Calculated properties

formula; case; theory; remark; result
gas-phase ligand exchange Rh(acac)(cod) + SiH(CH3)3 → RhH(cod) + Si(CH3)3(OC(CH3)(CHC(CH3)(O))); acac: acetylacetonate, cod: 1,5-cyclooctadiene; ωB97M-V//ωB97X-D3(BJ); "not checked against measurements; the saddle lies below the separated products"; activation enthalpy at 298 K relative to the separated reactants on the singlet surface 89.5 kJ/mol
HfH₂F₂ + SiH₄ → HfH₃F + SiH₃F (gas-phase ligand exchange); -; ωB97M-V//ωB97X-D3(BJ); "not checked against measurements; the saddle lies below the separated products"; activation enthalpy at 298 K relative to the separated reactants on the singlet surface 99.8 kJ/mol
reaction of Mo(OH)Cl₄ with H₂O to form Mo(OH)₂Cl₃ and HCl in the gas phase; -; CCSD(T)//ωB97X-D3(BJ); "the same calculation in ωB97M-V missed its lab check on activation energies; its basis overbinds saddles with such heavy atoms, so the barrier is probably too low"; doublet TS enthalpy relative to isolated reactants (T = 298 K) 7.6 kJ/mol
gas-phase protolysis SiCl(CH3)3 + CH3C(O)OH → Si(CH3)3(OC(CH3)(O)) + HCl; -; PBE0-D3(BJ)//ωB97X-D3(BJ); the same calculation in ωB97M-V missed its lab check on activation energies; activation enthalpy at 298 K relative to the separated reactants on the singlet surface 85.1 kJ/mol
reaction of Rh(OH)₂Cl with H₂O to form Rh(OH)₃ and HCl in the gas phase; -; ωB97M-V//ωB97X-D3(BJ); "this method missed its lab check on activation energies; the saddle lies below the separated products"; activation enthalpy at 298 K relative to the separated reactants on the singlet surface 48.5 kJ/mol
reaction of Al(CH₃)₂(OH) with H₂O to form Al(CH₃)(OH)₂ and CH₄ in the gas phase; -; PBE0-D3(BJ)//ωB97X-D3(BJ); the same calculation in ωB97M-V missed its lab check on activation energies; activation enthalpy at 298 K relative to the separated reactants on the singlet surface -17.8 kJ/mol
gas-phase oxidative addition Rh(C2H4)(acac) + N2H4 → Rh(C2H4)(acac)(NH2)2; acac: acetylacetonate; ωB97M-V//ωB97X-D3(BJ); "this method missed its lab check on activation energies; spin-contaminated"; activation enthalpy at 298 K relative to the separated reactants on the singlet surface 52.9 kJ/mol
gas-phase abstraction Cu(P(CH3)3)Cp + CH3 → Cu(P(CH2)(CH3)2)Cp + CH4; -; r2SCAN-D4//ωB97X-D3(BJ); the same calculation in ωB97M-V missed its lab check on activation energies; doublet TS enthalpy relative to isolated reactants (T = 298 K) 35.3 kJ/mol
the gas-phase protolysis Ni(CH2CHCH2)Cp + CH3CH(CH3)OH → Ni(CH3CH(CH3)O)Cp + CH3CHCH2; -; ωB97M-V//ωB97X-D3(BJ); this method missed its lab check on activation energies; transition-state enthalpy relative to the separated reactants at 298 K for the triplet pathway 57.7 kJ/mol
HfF₄ + SiH₂I₂ → HfF₃I + SiH₂FI (gas-phase ligand exchange); -; r2SCAN-D4//ωB97X-D3(BJ); not checked against measurements; activation enthalpy at 298 K relative to the separated reactants on the singlet surface 31.3 kJ/mol
the gas-phase protolysis Ga(CH3)3 + PH3 → Ga(CH3)2(PH2) + CH4; -; CCSD(T)//ωB97X-D3(BJ); "the same calculation in ωB97M-V missed its lab check on activation energies; its basis overbinds saddles with such heavy atoms, so the barrier is probably too low"; activation enthalpy at 298 K relative to the separated reactants on the singlet surface 107.9 kJ/mol
reaction of TiFI₃ with HF to form TiF₂I₂ and HI in the gas phase; -; PW6B95-D3(BJ)//ωB97X-D3(BJ); the same calculation in ωB97M-V missed its lab check on activation energies; activation enthalpy at 298 K relative to the separated reactants on the singlet surface 32.5 kJ/mol
gas-phase oxidative addition of SiH₂Cl₂ to Pt(CH₃)₂(CO)₂ to form PtH(SiHCl₂)(CH₃)₂(CO)₂; -; r2SCAN-D4//ωB97X-D3(BJ); the same calculation in ωB97M-V missed its lab check on activation energies; activation enthalpy at 298 K relative to the separated reactants on the singlet surface 71.7 kJ/mol
abstraction reaction Hf(CH₃O)₄ + NH₂ → Hf(CH₃O)₃(HCHO) + NH₃ in the gas phase; -; PBE0-D3(BJ)//ωB97X-D3(BJ); the same calculation in ωB97M-V missed its lab check on activation energies; doublet TS enthalpy relative to isolated reactants (T = 298 K) -31.4 kJ/mol
reaction of W(OH)Cl₄ with H₂O to form W(OH)₂Cl₃ and HCl in the gas phase; -; PW6B95-D3(BJ)//ωB97X-D3(BJ); "the same calculation in ωB97M-V missed its lab check on activation energies; strong spin-orbit coupling is left out"; doublet TS enthalpy relative to isolated reactants (T = 298 K) 3.1 kJ/mol
reaction of WCl₆ with H₂O₂ to form W(OOH)Cl₅ and HCl in the gas phase; -; r2SCAN-D4//ωB97X-D3(BJ) (ωB97X-V for some structures); the same calculation in ωB97M-V missed its lab check on activation energies; activation enthalpy at 298 K relative to the separated reactants on the singlet surface 63.3 kJ/mol
the gas-phase protolysis Al(CH3)3 + CH3SH → Al(CH3S)(CH3)2 + CH4; -; r2SCAN-D4//ωB97X-D3(BJ); the same calculation in ωB97M-V missed its lab check on activation energies; activation enthalpy at 298 K relative to the separated reactants on the singlet surface -11.3 kJ/mol
the gas-phase ligand exchange Ir(acac)3 + AlH3 → IrH(acac)2 + AlH2(acac); acac: acetylacetonate; PBE0-D3(BJ)//ωB97X-D3(BJ); "not checked against measurements; part of the path wasn't followed, so the barrier may be higher; a far lower saddle may exist"; activation enthalpy at 298 K relative to the separated reactants on the singlet surface -59.7 kJ/mol
reaction of Mo(OH)F₅ with H₂O to form Mo(OH)₂F₄ and HF in the gas phase; -; r2SCAN-D4//ωB97X-D3(BJ); the same calculation in ωB97M-V missed its lab check on activation energies; activation enthalpy at 298 K relative to the separated reactants on the singlet surface 36.7 kJ/mol
reaction of IrCl₃ with HCOOH to form Ir(HCOO)Cl₂ and HCl in the gas phase; -; PW6B95-D3(BJ)//ωB97X-D3(BJ); "the same calculation in ωB97M-V missed its lab check on activation energies; strong spin-orbit coupling is left out"; transition-state enthalpy relative to the separated reactants at 298 K for the triplet pathway -4.5 kJ/mol
the gas-phase protolysis Al(CH3)2Cl + CH3C(O)OH → Al(CH3C(O)O)(CH3)2 + HCl; -; CCSD(T)//ωB97X-D3(BJ); the same calculation in ωB97M-V missed its lab check on activation energies; activation enthalpy at 298 K relative to the separated reactants on the singlet surface -20.9 kJ/mol
the gas-phase protolysis PtF6 + HCOOH → Pt(HCOO)F5 + HF; -; r2SCAN-D4//ωB97X-D3(BJ); "the same calculation in ωB97M-V missed its lab check on activation energies; strong spin-orbit coupling is left out"; transition-state enthalpy relative to the separated reactants at 298 K for the triplet pathway 48.9 kJ/mol
gas-phase silylation Cu(iPr-amd) + SiHCl3 → Cu(SiCl3) + HiPr-amd; HiPr-amd: N,N'-diisopropylacetamidine, iPr-amd: N,N'-diisopropylacetamidinate; PBE0-D3(BJ)//ωB97X-D3(BJ); "not checked against measurements; the saddle lies below the separated products"; activation enthalpy at 298 K relative to the separated reactants on the singlet surface -57.4 kJ/mol
gas-phase protolysis TiCpCl3 + HI → TiCl3I + CpH; -; r2SCAN-D4//ωB97X-D3(BJ); the same calculation in ωB97M-V missed its lab check on activation energies; activation enthalpy at 298 K relative to the separated reactants on the singlet surface 127.9 kJ/mol
gas-phase protolysis MnCp2 + HBr → MnCpBr + CpH; -; ωB97M-V//ωB97X-D3(BJ); "this method missed its lab check on activation energies; a ground state's spin is unsure"; activation enthalpy at 298 K (from separated reactants, sextet path) 10.3 kJ/mol
reaction of Rh(CH₃O)F₅ with CH₃OH to form Rh(CH₃O)₂F₄ and HF in the gas phase; -; PW6B95-D3(BJ)//ωB97X-D3(BJ); "the same calculation in ωB97M-V missed its lab check on activation energies; spin-contaminated; a ground state's spin is unsure"; quartet-path enthalpy barrier at 298 K measured from the separated reactants -17.1 kJ/mol
gas-phase protolysis Ti(CH3)2Cp2 + HCOOH → Ti(HCOO)(CH3)Cp2 + CH4; -; r2SCAN-D4//ωB97X-D3(BJ); the same calculation in ωB97M-V missed its lab check on activation energies; activation enthalpy at 298 K relative to the separated reactants on the singlet surface 15.0 kJ/mol
gas-phase reaction HfCp2Cl2 + cyclo[OSiH2OSiH2] → Hf(OSiH2OSiH2(cyclo[CHCHCHCHCH]))CpCl2; "second reactant: a molecular model of a siloxane ring of two Si; surface modeled: silica"; PW6B95-D3(BJ)//ωB97X-D3(BJ); not checked against measurements; activation enthalpy at 298 K relative to the separated reactants on the singlet surface 57.1 kJ/mol
the gas-phase protolysis Al(N(CH3)2)3 + PH3 → Al(N(CH3)2)2(PH2) + HN(CH3)2; -; r2SCAN-D4//ωB97X-D3(BJ); the same calculation in ωB97M-V missed its lab check on activation energies; activation enthalpy at 298 K relative to the separated reactants on the singlet surface 42.4 kJ/mol
protolytic ligand substitution of In(CH₃)₃(g) with (CH₃)₃CNH₂(g) that produces In((CH₃)₃CNH)(CH₃)₂(g) and releases CH₄(g); -; PW6B95-D3(BJ)//ωB97X-D3(BJ); the same calculation in ωB97M-V missed its lab check on activation energies; activation enthalpy at 298 K relative to the separated reactants on the singlet surface 65.5 kJ/mol
gas-phase ligand exchange Cu(dmap)2 + BCl3 → Cu(dmap)Cl + BCl2OCH(CH2N(CH3)2)(CH3); dmap: 1-dimethylamino-2-propoxide; ωB97M-V//ωB97X-D3(BJ); "not checked against measurements; the saddle lies below the separated products"; doublet TS enthalpy relative to isolated reactants (T = 298 K) -150.6 kJ/mol
the gas-phase protolysis Ti(OH)I3 + H2O → Ti(OH)2I2 + HI; -; PBE0-D3(BJ)//ωB97X-D3(BJ); "the same calculation in ωB97M-V missed its lab check on activation energies; a structure keeps a stray imaginary mode"; activation enthalpy at 298 K relative to the separated reactants on the singlet surface 25.7 kJ/mol